With r2SCAN+rVV10, we obtain for Ga4SnSb2Te [I-4] a magnetization M of 0.00 μB/atom.

Calculations on Y3Ag [Pnma] with r2SCAN yield a magnetization M of 0.00 μB/atom.

With r2SCAN, we obtain for Cu2GeSeS2 [Cmc2_1] a magnetization M of 0.00 μB/atom.

Calculations on InTaS2 [P-6m2] with r2SCAN yield a magnetization M of 0.00 μB/atom.

Calculations on RhSn [P213] with r2SCAN yield a magnetization M of 0.00 μB/atom.

With r2SCAN, we obtain for Sr3(BO3)P [P6_3/mmc] a magnetization M of 0.00 μB/atom.

Calculations on LiSr2Cu2 [Cmmm] with r2SCAN yield a magnetization M of 0.00 μB/atom.

Calculations on BaMg2Cl6 [P-31m] with r2SCAN yield a magnetization M of 0.00 μB/atom.

Calculations on Sr3Si2As4 [C2/c] with r2SCAN+rVV10 yield a magnetization M of 0.00 μB/atom.

Calculations on Sc4Co4Ge7 [I4/mmm] with r2SCAN yield a magnetization M of 0.00 μB/atom.

Calculations on Ag2AsSe3 [P-1] with r2SCAN yield a magnetization M of 0.00 μB/atom.

Calculations on α-rubidium azide [I4/mcm] with r2SCAN yield a magnetization M of 0.00 μB/atom.

Calculations on Ni5B2 [C2/c] with r2SCAN yield a magnetization M of 0.00 μB/atom.

Calculations on CrUO4 (chromium uranate) [Pbcn] with r2SCAN+U yield a magnetization M of 0.67 μB/atom.

Calculations on KLiS [P4/nmm] with r2SCAN+rVV10 yield a magnetization M of 0.00 μB/atom.

Calculations on HCl [Cmc21] with r2SCAN+rVV10 yield a magnetization M of 0.00 μB/atom.